Relaxed structures from a DFT study of an In vacancy near the interface of pseudomorphic In0.5Ga0.5As on InP(001)

They can include metastable forms and reference structures, such as a clean host or a free molecule. Learned potentials proposed many of the starting structures, and made any amorphous part.

A periodic cell (As112Ga48In143P80, net moment 1 μB), relaxed in HSE06:
383
Lattice="11.8138 11.8138 0 -11.8138 11.8138 0 0 0 35.5036" pbc="T T T"
As -1.536 1.568 0.745
As 1.535 4.339 0.746
As -7.443 7.475 0.745
As -1.536 7.476 0.745
As 4.372 7.477 0.748
As -4.372 10.246 0.746
As 1.534 10.248 0.747
As 7.441 10.245 0.748
As -7.441 13.382 0.746
As -1.535 13.383 0.746
As 4.37 13.384 0.746
As -4.369 16.152 0.749
As 1.535 16.153 0.746
As 7.44 16.153 0.745
As -1.534 19.288 0.748
As 1.535 22.058 0.746
In 0.002 0.001 2.179
Ga -2.953 2.956 2.229
Ga 2.956 2.955 2.23
In -5.906 5.909 2.179
In 0.001 5.91 2.179
In 5.91 5.91 2.182
Ga -8.858 8.861 2.23
Ga -2.953 8.862 2.23
Ga 2.955 8.865 2.232
Ga 8.862 8.861 2.232
In -5.905 11.815 2.181
In 0.001 11.818 2.183
In 5.907 11.816 2.181
Ga -2.949 14.767 2.234
Ga 2.954 14.771 2.232
In 0.003 17.721 2.183
As -1.596 4.457 3.674
As 4.314 4.455 3.676
As -4.309 7.363 3.676
As 1.598 7.364 3.676
As -7.5 10.36 3.676
As -1.597 10.362 3.675
As 4.311 10.365 3.679
As 10.221 10.362 3.676
As -10.213 13.267 3.675
As -4.306 13.266 3.678
As 1.597 13.274 3.68
As 7.506 13.27 3.675
As -1.589 16.265 3.68
As 4.312 16.271 3.676
As -4.305 19.174 3.68
As 1.602 19.175 3.677
In 0.004 2.957 5.119
In -5.903 8.862 5.127
In 0.002 8.866 5.123
In 5.912 8.865 5.124
In -5.901 14.769 5.122
In 0.007 14.772 5.138
In 5.911 14.772 5.122
In 0.006 20.676 5.122
Ga -2.952 5.911 5.164
Ga 2.958 5.911 5.163
Ga -8.855 11.814 5.164
Ga -2.951 11.812 5.169
Ga 2.955 11.823 5.168
Ga 8.864 11.816 5.163
Ga -2.945 17.719 5.167
Ga 2.96 17.725 5.169
As -4.32 4.428 6.615
As 1.589 4.425 6.612
As -1.584 7.397 6.615
As 4.327 7.396 6.615
As -10.221 10.328 6.616
As -4.32 10.329 6.623
As 1.582 10.339 6.616
As 7.498 10.334 6.617
As -7.483 13.297 6.614
As -1.581 13.294 6.622
As 4.327 13.308 6.617
As 10.235 13.302 6.612
As -4.312 16.232 6.617
As 1.597 16.244 6.628
As -1.573 19.205 6.616
As 4.329 19.207 6.623
Ga -2.949 2.958 8.08
In -5.9 5.91 8.095
In 0.006 5.913 8.077
Ga -8.854 8.863 8.094
Ga -2.95 8.86 8.095
Ga 2.958 8.874 8.078
In -11.807 11.816 8.078
In -5.904 11.814 8.092
In 0.002 11.816 8.101
In 5.914 11.824 8.082
Ga -8.852 14.77 8.077
Ga -2.949 14.76 8.094
Ga 2.971 14.778 8.101
In -5.894 17.724 8.077
In 0.014 17.732 8.097
Ga -2.942 20.675 8.081
As -1.587 4.438 9.548
As 4.329 4.431 9.545
As 1.593 7.398 9.544
As 4.321 10.348 9.549
As -10.211 13.291 9.546
As -4.303 19.198 9.549
As -4.309 7.383 9.572
As -7.494 10.339 9.569
As -1.593 10.335 9.573
As 10.236 10.337 9.551
As -4.318 13.285 9.572
As 1.599 13.302 9.56
As 7.506 13.3 9.554
As -1.575 16.236 9.551
As 4.339 16.249 9.583
As 1.603 19.209 9.577
In 0.008 2.956 11.001
Ga -2.941 5.902 11.036
Ga 2.976 5.931 10.99
In -5.903 8.86 11.04
In 0.005 8.858 11.038
In 5.92 8.871 11.008
Ga -8.861 11.819 11.031
Ga -2.958 11.807 11.049
Ga 2.967 11.83 11.021
Ga 8.865 11.81 11.008
In -5.913 14.767 11.038
In 0.015 14.777 11.042
Ga -2.937 17.713 11.008
Ga 2.967 17.728 11.046
In 0.011 20.694 11.047
In 5.943 14.775 11.059
As 1.599 4.462 12.442
As -4.268 4.436 12.547
As -1.579 7.365 12.518
As 4.336 7.389 12.477
As -4.331 10.334 12.532
As 7.502 10.348 12.482
As -10.224 10.377 12.531
As 1.593 10.362 12.484
As -7.509 13.286 12.519
As -1.579 13.286 12.499
As 4.34 13.289 12.504
As 10.246 13.28 12.468
As -4.31 16.253 12.483
As 1.601 16.26 12.519
As -1.57 19.174 12.48
As 4.333 19.197 12.524
Ga 2.955 3.024 13.918
Ga 2.981 8.893 13.919
Ga -2.947 14.773 13.943
Ga -2.942 20.662 13.913
Ga -2.897 2.906 13.977
In -5.892 5.901 14.008
In 0.065 5.923 13.968
Ga -2.954 8.838 13.98
Ga -8.861 8.871 13.973
In -5.928 11.811 14.017
In 0.008 11.819 13.988
In 5.939 11.822 13.989
In 11.784 11.837 14.012
Ga 2.978 14.772 13.965
In -5.879 17.742 13.96
In 0.012 17.735 14.005
As 4.341 4.423 15.402
As 1.616 7.451 15.406
As -1.593 10.318 15.433
As 4.329 10.326 15.426
As 10.21 10.294 15.411
As -4.308 13.317 15.429
As 1.605 13.317 15.434
As -1.593 16.225 15.432
As -4.3 19.231 15.424
As 1.524 1.646 15.46
As -1.421 4.338 15.48
As -4.272 7.347 15.483
As -7.558 10.35 15.482
As 7.549 13.299 15.453
As 4.34 16.217 15.467
As 1.601 19.238 15.466
Ga 2.956 5.915 16.798
Ga -2.904 5.812 16.95
In -5.917 8.846 16.933
In 0.007 8.871 16.924
In 5.901 8.85 16.922
Ga -2.952 11.818 16.875
Ga 2.97 11.822 16.873
Ga 8.949 11.824 16.925
Ga -8.964 11.854 16.939
In -5.904 14.77 16.919
In 0.007 14.773 16.924
In 5.968 14.764 16.947
Ga -2.947 17.731 16.871
Ga 2.973 17.731 16.892
In 0 20.718 16.942
As -0.033 2.874 16.976
As 1.466 4.456 18.185
As 4.341 7.264 18.339
As -4.376 10.429 18.347
As 7.44 10.423 18.347
As -7.457 13.214 18.346
As -4.374 16.342 18.347
As -1.519 7.293 18.355
As 1.545 10.434 18.351
As -10.513 10.636 18.432
As -1.533 13.203 18.352
As 4.394 13.195 18.352
As 1.539 16.34 18.357
As -1.544 19.124 18.352
As 4.368 19.115 18.396
As -4.172 4.311 18.45
In 2.883 2.926 19.885
In -5.823 5.826 19.919
In -0.027 5.843 19.928
In 5.888 5.896 19.948
In 2.945 8.847 19.903
In -2.956 8.859 19.906
In 8.833 8.862 19.922
In -8.961 8.959 19.873
In -5.919 11.817 19.945
In 11.343 12.223 19.864
In 9.23 14.368 19.902
In -2.958 14.77 19.906
In 2.962 14.759 19.9
In -0.013 17.728 19.945
In 0.002 11.815 19.953
In 5.911 11.791 19.965
P 1.389 1.494 21.363
P -1.472 4.371 21.402
P 4.384 4.398 21.365
P -4.435 7.391 21.387
P 1.46 7.357 21.364
P 7.352 7.39 21.404
P -7.407 10.33 21.382
P -1.471 10.313 21.398
P 4.423 10.297 21.404
P 10.308 10.359 21.367
P -4.447 13.313 21.395
P 1.473 13.31 21.401
P 7.394 13.284 21.394
P -1.477 16.226 21.4
P 4.45 16.219 21.385
P 1.454 19.241 21.382
In -2.954 5.886 22.839
In -8.913 11.829 22.817
In 2.957 17.735 22.823
In 0.02 2.974 22.915
In 2.941 5.896 22.86
In -0.005 8.829 22.872
In 5.893 8.848 22.903
In -5.929 8.854 22.862
In -2.962 11.812 22.851
In 2.95 11.805 22.858
In 8.819 11.776 22.881
In -5.943 14.764 22.872
In -0.002 14.769 22.888
In 5.926 14.757 22.868
In -2.967 17.719 22.857
In -0.024 20.716 22.851
P -4.427 4.43 24.341
P -1.49 7.364 24.339
P -4.443 10.336 24.326
P 1.471 10.324 24.332
P -10.351 10.352 24.334
P -7.42 13.278 24.327
P -1.488 13.282 24.339
P 4.429 13.282 24.334
P 10.321 13.279 24.336
P -4.45 16.242 24.332
P 1.486 16.262 24.326
P -1.489 19.207 24.324
P 4.417 19.192 24.335
P 1.486 4.445 24.378
P 4.41 7.365 24.351
P 7.361 10.32 24.378
In -0.012 5.91 25.832
In 5.897 5.898 25.822
In -2.964 8.857 25.804
In 2.941 8.854 25.821
In -5.925 11.812 25.798
In -0.007 11.803 25.808
In 5.89 11.813 25.829
In 11.797 11.819 25.814
In -8.861 14.761 25.831
In -2.969 14.764 25.808
In 2.952 14.77 25.801
In 8.859 14.758 25.814
In -0.006 17.731 25.796
In 5.902 17.718 25.807
In -2.959 20.661 25.828
In 2.939 20.68 25.802
P 1.466 1.472 27.296
P -1.486 4.426 27.297
P -4.439 7.382 27.285
P 1.466 7.384 27.303
P 7.374 7.372 27.297
P -7.393 10.336 27.283
P -1.486 10.333 27.284
P 4.417 10.332 27.298
P 10.332 10.335 27.294
P -4.445 13.284 27.28
P 1.471 13.288 27.276
P 7.375 13.289 27.294
P -7.386 16.239 27.303
P -1.482 16.247 27.273
P 4.426 16.244 27.285
P 1.468 19.199 27.282
In -0.007 14.767 28.748
In -0.006 2.952 28.768
In -2.962 5.907 28.765
In 2.947 5.905 28.771
In -5.915 8.861 28.757
In -0.011 8.863 28.768
In 5.9 8.857 28.766
In -8.867 11.811 28.765
In -2.963 11.812 28.757
In 2.942 11.816 28.765
In 8.853 11.811 28.766
In -5.908 14.761 28.768
In 5.9 14.768 28.762
In -2.956 17.713 28.765
In 2.947 17.722 28.756
In -0.004 20.673 28.763
P 1.476 4.421 30.245
P -1.49 7.39 30.241
P 4.42 7.389 30.244
P -4.431 10.329 30.235
P 1.473 10.332 30.242
P 7.382 10.327 30.241
P -7.394 13.294 30.241
P -1.487 13.298 30.229
P 4.418 13.297 30.238
P 10.326 13.295 30.242
P -4.426 16.232 30.242
P 1.475 16.235 30.23
P 7.382 16.237 30.241
P -1.486 19.201 30.238
P 4.419 19.204 30.235
P 1.477 22.141 30.241
In 2.951 2.952 31.734
In -0.005 5.908 31.696
In 5.905 5.905 31.696
In -2.96 8.862 31.731
In 2.948 8.862 31.732
In 8.857 8.858 31.731
In -5.91 11.812 31.695
In -0.008 11.818 31.693
In 5.901 11.814 31.694
In 11.81 11.813 31.696
In -2.954 14.764 31.731
In 2.947 14.769 31.727
In 8.855 14.767 31.732
In -0.002 17.718 31.691
In 5.901 17.722 31.693
In 2.951 20.673 31.731
P -1.475 4.451 33.191
P 4.435 4.45 33.193
P -4.441 7.363 33.19
P 1.467 7.363 33.192
P -7.38 10.357 33.19
P -1.475 10.36 33.19
P 4.432 10.359 33.192
P 10.34 10.356 33.191
P -10.346 13.268 33.192
P -4.437 13.268 33.191
P 1.467 13.271 33.189
P 7.373 13.268 33.191
P -1.472 16.264 33.19
P 4.431 16.265 33.188
P -4.438 19.175 33.192
P 1.468 19.174 33.189
In -0.001 2.955 34.644
In -5.909 8.861 34.643
In -0.002 8.864 34.643
In 5.905 8.861 34.644
In -5.906 14.768 34.645
In -0.001 14.769 34.644
In 5.903 14.769 34.642
In -0.001 20.673 34.643
In -2.956 5.908 34.689
In 2.953 5.909 34.69
In -8.861 11.814 34.69
In -2.955 11.814 34.691
In 2.95 11.816 34.689
In 8.858 11.814 34.69
In -2.953 17.72 34.69
In 2.952 17.721 34.689

A periodic cell (As112Ga48In143P80, charge -1), relaxed in HSE06:
383
Lattice="11.8138 11.8138 0 -11.8138 11.8138 0 0 0 35.5036" pbc="T T T"
As -1.536 1.569 0.746
As 1.535 4.34 0.746
As -7.443 7.475 0.746
As -1.536 7.477 0.746
As 4.371 7.476 0.747
As -4.372 10.246 0.746
As 1.534 10.248 0.748
As 7.441 10.246 0.747
As -7.441 13.382 0.746
As -1.535 13.383 0.747
As 4.37 13.383 0.748
As -4.371 16.153 0.748
As 1.534 16.153 0.747
As 7.44 16.154 0.746
As -1.535 19.288 0.748
As 1.535 22.059 0.746
In 0 0 2.182
Ga -2.954 2.954 2.231
Ga 2.953 2.954 2.231
In -5.908 5.908 2.183
In -0.001 5.908 2.182
In 5.907 5.907 2.183
Ga -8.86 8.861 2.233
Ga -2.955 8.861 2.233
Ga 2.952 8.861 2.233
Ga 8.86 8.86 2.233
In -5.907 11.814 2.183
In -0.001 11.816 2.186
In 5.906 11.814 2.183
Ga -2.953 14.767 2.234
Ga 2.952 14.769 2.234
In 0 17.72 2.186
As -1.598 4.454 3.677
As 4.309 4.453 3.677
As -4.311 7.362 3.679
As 1.596 7.361 3.677
As -7.504 10.36 3.679
As -1.599 10.36 3.679
As 4.309 10.361 3.679
As 10.217 10.361 3.677
As -10.217 13.268 3.677
As -4.31 13.267 3.68
As 1.595 13.27 3.682
As 7.504 13.269 3.677
As -1.596 16.265 3.682
As 4.309 16.269 3.68
As -4.31 19.175 3.679
As 1.598 19.175 3.679
In -0.001 2.954 5.127
In -5.907 8.861 5.131
In -0.001 8.859 5.128
In 5.906 8.861 5.13
In -5.908 14.767 5.128
In 0 14.768 5.138
In 5.907 14.769 5.128
In 0.001 20.677 5.128
Ga -2.954 5.907 5.169
Ga 2.952 5.907 5.169
Ga -8.861 11.815 5.169
Ga -2.955 11.812 5.173
Ga 2.953 11.815 5.171
Ga 8.861 11.815 5.169
Ga -2.953 17.721 5.171
Ga 2.954 17.723 5.173
As -4.322 4.424 6.62
As 1.583 4.423 6.619
As -1.585 7.39 6.62
As 4.322 7.39 6.619
As -10.23 10.333 6.62
As -4.324 10.328 6.626
As 1.583 10.328 6.618
As 7.491 10.332 6.619
As -7.493 13.298 6.62
As -1.586 13.293 6.626
As 4.323 13.3 6.619
As 10.23 13.3 6.619
As -4.324 16.236 6.619
As 1.585 16.243 6.626
As -1.584 19.208 6.618
As 4.323 19.208 6.626
In 0 0.004 8.095
Ga -2.953 2.955 8.094
Ga 2.951 2.954 8.094
In -5.904 5.907 8.096
In -0.001 5.905 8.095
In 5.906 5.906 8.093
Ga -8.862 8.866 8.097
Ga -2.953 8.856 8.097
Ga 2.951 8.859 8.092
Ga 8.861 8.863 8.092
In -5.911 11.815 8.096
In -0.002 11.804 8.099
In 5.907 11.817 8.093
Ga -2.956 14.767 8.094
Ga 2.955 14.769 8.094
In 0.001 17.732 8.099
As -1.589 4.427 9.565
As 4.314 4.429 9.562
As -4.311 7.379 9.57
As 1.591 7.381 9.561
As -7.504 10.343 9.57
As -1.589 10.321 9.572
As 4.315 10.336 9.556
As 10.222 10.341 9.561
As -10.225 13.295 9.565
As -4.319 13.29 9.565
As 1.59 13.29 9.556
As 7.499 13.293 9.562
As -1.591 16.246 9.556
As 4.318 16.246 9.566
As -4.316 19.2 9.556
As 1.588 19.215 9.572
In -0.001 2.954 11.049
Ga -2.948 5.898 11.047
Ga 2.954 5.908 11.037
In -5.908 8.861 11.032
In 5.906 8.861 11.031
Ga -8.867 11.824 11.047
Ga -2.952 11.81 11.033
Ga 2.95 11.81 11.028
Ga 8.859 11.814 11.037
In -5.91 14.77 11.042
In -0.001 14.768 11.028
In 5.909 14.765 11.042
Ga -2.951 17.726 11.028
Ga 2.951 17.726 11.033
In -0.002 8.837 11.055
In 0 20.699 11.055
As -4.319 4.436 12.518
As 1.593 4.436 12.507
As -1.572 7.336 12.538
As 4.325 7.376 12.497
As -4.318 10.337 12.5
As 1.586 10.338 12.498
As 7.487 10.346 12.497
As -10.243 10.387 12.538
As -7.496 13.286 12.518
As -1.582 13.281 12.495
As 4.317 13.278 12.495
As 10.22 13.286 12.507
As -4.318 16.258 12.495
As 1.581 16.255 12.495
As -1.587 19.197 12.498
As 4.317 19.199 12.5
Ga -2.951 14.769 13.944
Ga 2.95 14.766 13.944
Ga 2.969 2.985 13.987
In 5.913 5.912 13.995
Ga -2.949 8.848 13.955
Ga 2.946 8.847 13.957
Ga -8.866 8.874 13.955
Ga 8.867 8.875 13.957
In -5.9 11.813 13.994
In 0.001 11.808 13.988
In 5.9 11.81 13.995
Ga 8.844 14.736 13.987
In -0.002 17.727 13.988
In 5.898 17.723 13.994
In -0.033 0.045 14.063
In 0.033 5.864 14.062
As 4.322 4.439 15.449
As -4.309 7.396 15.437
As -7.506 10.325 15.437
As -1.593 10.308 15.432
As 4.304 10.307 15.431
As -4.303 13.316 15.431
As 1.596 13.311 15.43
As 7.491 13.283 15.449
As -1.597 16.225 15.43
As 4.302 16.22 15.431
As -4.305 19.229 15.432
As 1.592 19.228 15.432
As -1.61 4.367 15.485
As 1.628 7.39 15.46
As 10.185 10.332 15.46
As -10.205 13.356 15.486
Ga -2.962 5.891 16.913
In -0.003 8.835 16.918
In -5.908 8.861 16.931
In 5.906 8.861 16.93
Ga -8.854 11.831 16.912
Ga -2.951 11.809 16.871
Ga 2.952 11.808 16.879
In -5.913 14.764 16.919
In -0.001 14.768 16.921
In 5.912 14.771 16.919
Ga -2.953 17.728 16.879
Ga 2.95 17.726 16.872
In 0.002 20.7 16.918
Ga 2.891 5.827 16.974
Ga 8.922 11.894 16.974
As -1.333 1.636 18.038
As 1.332 4.272 18.038
As 4.367 7.282 18.346
As 7.445 10.439 18.346
As -4.375 4.502 18.377
As -1.517 7.267 18.366
As -4.365 10.425 18.358
As 1.533 10.415 18.35
As -10.297 10.455 18.366
As -7.44 13.219 18.377
As -1.534 13.197 18.353
As 4.374 13.197 18.351
As -4.375 16.339 18.351
As 1.533 16.338 18.353
As -1.534 19.121 18.351
As 4.364 19.11 18.358
In -0.095 0.147 19.816
In -2.849 2.863 19.793
In 2.847 3.045 19.792
In 0.094 5.761 19.816
In -2.939 8.843 19.901
In 2.955 8.84 19.907
In -8.876 8.879 19.901
In 8.857 8.881 19.907
In 0.004 11.806 19.949
In -2.956 14.771 19.903
In 2.955 14.764 19.903
In -0.005 17.73 19.95
In 5.898 5.913 19.956
In -5.907 11.82 19.952
In 5.914 11.808 19.956
In 5.906 17.715 19.952
P 1.46 1.515 21.345
P -1.461 4.392 21.345
P 1.454 7.35 21.346
P 10.358 10.371 21.346
P -4.436 7.402 21.401
P 7.381 7.409 21.401
P -7.379 10.319 21.401
P -1.469 10.31 21.401
P 4.431 10.313 21.4
P -4.432 13.312 21.405
P 1.47 13.309 21.403
P 7.407 13.323 21.361
P -7.408 16.212 21.361
P -1.471 16.226 21.403
P 4.431 16.223 21.405
P 1.468 19.225 21.401
In -2.929 5.882 22.811
In 2.951 5.902 22.83
In -8.886 11.839 22.811
In 8.862 11.819 22.83
In -0.001 2.954 22.852
In 0.008 8.82 22.855
In -5.907 8.861 22.886
In 5.906 8.861 22.89
In -2.95 11.81 22.854
In 2.955 11.809 22.854
In -5.933 14.773 22.864
In -0.001 14.768 22.89
In 5.932 14.762 22.864
In -2.956 17.726 22.854
In 2.949 17.725 22.854
In -0.01 20.715 22.855
P -4.414 4.438 24.331
P 1.478 4.434 24.332
P -1.483 7.362 24.33
P 4.42 7.371 24.337
P -4.426 10.343 24.346
P 1.476 10.323 24.327
P -10.332 10.359 24.331
P 7.393 10.35 24.337
P -7.401 13.283 24.331
P -1.481 13.282 24.348
P 4.436 13.287 24.332
P 10.334 13.288 24.332
P -4.437 16.248 24.332
P 1.48 16.253 24.348
P -1.477 19.211 24.328
P 4.425 19.192 24.346
In -0.004 0.007 25.805
In -2.949 2.951 25.804
In 2.948 2.956 25.804
In -5.899 5.903 25.804
In 0.003 5.9 25.805
In 5.903 5.906 25.809
In -8.866 8.87 25.803
In -2.949 8.851 25.803
In 2.952 8.855 25.808
In 8.86 8.866 25.808
In -5.916 11.819 25.804
In 0.003 11.8 25.805
In 5.91 11.815 25.809
In -2.962 14.769 25.806
In 2.961 14.766 25.806
In -0.004 17.735 25.805
P 1.474 1.478 27.289
P -1.475 4.429 27.289
P 4.429 4.429 27.288
P -4.43 7.381 27.287
P 1.473 7.381 27.288
P 7.382 7.385 27.285
P -7.385 10.34 27.287
P -1.476 10.332 27.286
P 4.431 10.337 27.285
P 10.339 10.341 27.288
P -4.436 13.29 27.286
P 1.478 13.285 27.28
P 7.384 13.293 27.288
P -1.479 16.25 27.28
P 4.435 16.245 27.286
P 1.475 19.203 27.287
In -0.001 14.767 28.747
In -0.001 2.954 28.76
In -2.952 5.905 28.76
In 2.952 5.906 28.76
In -5.907 8.861 28.755
In 0 8.858 28.76
In 5.906 8.861 28.757
In -8.862 11.816 28.76
In -2.955 11.812 28.755
In 2.954 11.813 28.758
In 8.86 11.815 28.76
In -5.909 14.768 28.759
In 5.908 14.767 28.759
In -2.955 17.722 28.758
In 2.954 17.723 28.755
In -0.001 20.677 28.76
P -1.482 1.484 30.24
P -4.425 4.424 30.239
P 1.481 4.423 30.24
P -7.389 7.391 30.236
P -1.483 7.39 30.239
P 4.425 7.391 30.238
P -10.332 10.331 30.239
P -4.426 10.33 30.236
P 1.481 10.33 30.237
P 7.388 10.33 30.238
P -7.39 13.298 30.239
P -1.482 13.299 30.231
P 4.424 13.298 30.237
P -4.426 16.238 30.237
P 1.481 16.236 30.231
P -1.483 19.205 30.237
In -0.001 0 31.694
In -2.954 2.954 31.73
In 2.953 2.954 31.73
In -5.908 5.908 31.691
In 0 5.907 31.694
In 5.907 5.907 31.692
In -8.861 8.86 31.728
In -2.954 8.861 31.728
In 2.953 8.861 31.729
In 8.859 8.861 31.729
In -5.907 11.814 31.691
In -0.001 11.816 31.689
In 5.906 11.814 31.692
In -2.953 14.767 31.726
In 2.952 14.768 31.726
In 0 17.72 31.689
P -1.472 4.452 33.191
P 4.436 4.452 33.191
P -4.437 7.363 33.19
P 1.47 7.364 33.191
P -7.378 10.358 33.19
P -1.471 10.36 33.188
P 4.435 10.359 33.191
P 10.342 10.358 33.191
P -10.343 13.27 33.191
P -4.435 13.27 33.189
P 1.469 13.271 33.188
P 7.376 13.27 33.191
P -1.471 16.265 33.188
P 4.434 16.265 33.189
P -4.436 19.176 33.191
P 1.47 19.175 33.189
In -0.001 2.954 34.644
In -5.907 8.861 34.643
In -0.001 8.863 34.643
In 5.906 8.861 34.644
In -5.906 14.768 34.643
In -0.001 14.768 34.643
In 5.905 14.768 34.643
In 0 20.673 34.643
In -2.954 5.908 34.689
In 2.953 5.908 34.69
In -8.86 11.814 34.689
In -2.953 11.815 34.689
In 2.952 11.815 34.689
In 8.859 11.814 34.69
In -2.953 17.72 34.689
In 2.953 17.721 34.689
